Simulation summary

Q: What does HSE06 give for K₂TiH₅ (P4/mmm) (on the lattice of K2CrH5)?
A: The density of states within about 0.4 eV of the Fermi energy is 0.239 states/eV per atom.

Task: estimate the r2SCAN result for ZrVSn (I4/mmm).
Answer: density of states within about 0.4 eV of the Fermi energy 0.662 states/eV per atom and maximum phonon frequency at Γ (simulation cell) 276.0 cm⁻¹

Task: estimate the PBEsol result for La₆Sb₂BiAs₃ (C2).
Answer: density of states within about 0.4 eV of the Fermi energy 0.220 states/eV per atom, maximum phonon frequency at Γ (simulation cell) 156.6 cm⁻¹ and ΔH_mix relative to La₃SbAs₂ (Immm) and La₃SbBi₂ (Immm) 9.468 meV per atom

Q: What does r2SCAN give for CaBe (Pmma)?
A: The density of states within about 0.4 eV of the Fermi energy is 0.692 states/eV per atom.

Q: What does r2SCAN give for ordered Ga₁.₅Al₀.₅NSb (Cmm2)?
A: The density of states within about 0.4 eV of the Fermi energy is 0.234 states/eV per atom and the maximum phonon frequency at Γ (simulation cell) is 669.2 cm⁻¹.

Task: estimate the HSE06 result for YZrAs (I4/mmm).
Answer: density of states within about 0.4 eV of the Fermi energy 0.706 states/eV per atom

Q: What does HISS give for FeIn (Cmmm)?
A: The density of states within about 0.4 eV of the Fermi energy is 0.295 states/eV per atom, the spin polarization P close to the Fermi level is -27.30 % and the largest on-site spin moment is 2.917 μB.

Q: What does r2SCAN+SOC give for La₄Au₂Zn₃Ag₃ (Fmm2)?
A: The density of states within about 0.4 eV of the Fermi energy is 0.694 states/eV per atom.

Task: estimate the optB88-vdW result for ZrScRh₁₀ (C2/m) (-0.75% uniaxial strain along [100]).
Answer: density of states within about 0.4 eV of the Fermi energy 1.148 states/eV per atom

Task: estimate the BEEF-vdW result for Sc6Ni2PdZn3 (Cmmm).
Answer: density of states within about 0.4 eV of the Fermi energy 0.776 states/eV per atom and ΔH_mix relative to Sc₂PdZn (P4/mmm) and Sc₂NiZn (P4/mmm) 7.560 meV per atom

Task: estimate the r2SCAN result for ZrScAg₈ (P4/m).
Answer: density of states within about 0.4 eV of the Fermi energy 0.271 states/eV per atom, maximum phonon frequency at Γ (simulation cell) 212.9 cm⁻¹ and ΔH_mix relative to ZrAg₄ (I4/m) and ScAg₄ (I4/m) -9.116 meV per atom

Q: What does LDA give for La₂Sc (Cmcm)?
A: The density of states within about 0.4 eV of the Fermi energy is 1.615 states/eV per atom.

Task: estimate the PBEsol result for ordered Ti₂BiSb₂.₅As₀.₅ (Amm2).
Answer: density of states within about 0.4 eV of the Fermi energy 0.457 states/eV per atom

Q: What does MS-PBEl give for NbV₃Ni₈ (Immm) (+1% biaxial strain in the (001) plane)?
A: The density of states within about 0.4 eV of the Fermi energy is 0.639 states/eV per atom, the energy difference ΔE with respect to the unstrained lattice is 3.577 meV per atom and the mean in-plane stress (negative in compression) is 4.379 GPa.

Q: What does HSE06 give for AgInTe₂ (silver indium telluride) (C2/m)?
A: The density of states within about 0.4 eV of the Fermi energy is 0.346 states/eV per atom.

Q: What does HISS give for Pd₆AgAu₃In₂ (Cm)?
A: The density of states within about 0.4 eV of the Fermi energy is 0.193 states/eV per atom.

Task: estimate the rMS-RPBEl result for Pd₃CuAg₂O₆ (P2/m).
Answer: density of states within about 0.4 eV of the Fermi energy 0.419 states/eV per atom

Q: What does AM05 give for SrPd₅ (P6/mmm)?
A: The density of states within about 0.4 eV of the Fermi energy is 0.843 states/eV per atom and the maximum phonon frequency at Γ (simulation cell) is 260.7 cm⁻¹.

Task: estimate the rev-vdW-DF2 result for NbReMo2Se8 (Pmm2) (-1.5% biaxial strain in the (010) plane).
Answer: density of states within about 0.4 eV of the Fermi energy 0.456 states/eV per atom

Q: What does r2SCAN give for Sc₂Cu₃RhSi₄ (C222)?
A: The density of states within about 0.4 eV of the Fermi energy is 0.410 states/eV per atom, the maximum phonon frequency at Γ (simulation cell) is 502.2 cm⁻¹ and the ΔH_mix relative to ScRh₂Si₂ (I4/mmm) and ScCu₂Si₂ (I4/mmm) is 24.73 meV per atom.

Q: What does r2SCAN give for SnPb₃Ge₂Si₂ (C2)?
A: The density of states within about 0.4 eV of the Fermi energy is 0.136 states/eV per atom and the ΔH_mix relative to Sn₂GeSi (I212121) and Pb₂GeSi (I212121) is 0.979 meV per atom.

Task: estimate the BEEF-vdW result for ordered HfPtSTe₂.₅Se₀.₅ (Cm).
Answer: density of states within about 0.4 eV of the Fermi energy 0.280 states/eV per atom

Q: What does MVS give for ordered TaSnS₃.₅Se₀.₅ (P3m1) (+0.75% uniaxial strain along [11-20])?
A: The density of states within about 0.4 eV of the Fermi energy is 0.284 states/eV per atom.

Task: estimate the HSE06 result for ScZrCoZn (P4mm).
Answer: density of states within about 0.4 eV of the Fermi energy 0.487 states/eV per atom, spin polarization P close to the Fermi level 6.54 % and largest on-site spin moment 1.783 μB

Task: estimate the r2SCAN result for MgZnYSi₂ (Pmmm).
Answer: density of states within about 0.4 eV of the Fermi energy 0.296 states/eV per atom and maximum phonon frequency at Γ (simulation cell) 466.4 cm⁻¹

Q: What does r2SCAN+SOC give for Y2ScPt6Pd3 (C2/m)?
A: The density of states within about 0.4 eV of the Fermi energy is 0.664 states/eV per atom and the ΔH_mix relative to YPt₂Pd (P4/mmm) and ScPt₂Pd (P4/mmm) is 9.630 meV per atom.

Q: What does HSE06 give for NiPt2Fe (P4/mmm)?
A: The density of states within about 0.4 eV of the Fermi energy is 0.306 states/eV per atom, the spin polarization P close to the Fermi level is -44.48 % and the largest on-site spin moment is 3.745 μB.

Q: What does HSEsol give for TmZn2 (Imma)?
A: The density of states within about 0.4 eV of the Fermi energy is 0.458 states/eV per atom, the spin polarization P close to the Fermi level is -1.54 % and the largest on-site spin moment is 2.017 μB.

Q: What does LDA give for V2NbRu (P4/mmm)?
A: The density of states within about 0.4 eV of the Fermi energy is 0.701 states/eV per atom.

Q: What does r2SCAN+D3(BJ) give for WTiSe₃Te (P3m1) (-3% biaxial strain in the (0001) plane)?
A: The density of states within about 0.4 eV of the Fermi energy is 0.393 states/eV per atom, the energy difference ΔE with respect to the unstrained lattice is 21.23 meV per atom and the mean in-plane stress (negative in compression) is -4.743 GPa.

Task: estimate the optB88-vdW result for Sr₄PdPt₃As₄ (C2).
Answer: density of states within about 0.4 eV of the Fermi energy 0.423 states/eV per atom

Q: What does PBEsol give for V₆Mo₃MnCr₂ (Cmmm) (+1.2% uniaxial strain along [010])?
A: The density of states within about 0.4 eV of the Fermi energy is 0.766 states/eV per atom, the energy difference ΔE with respect to the unstrained lattice is 0.952 meV per atom and the σ (uniaxial, tension positive) is 1.980 GPa.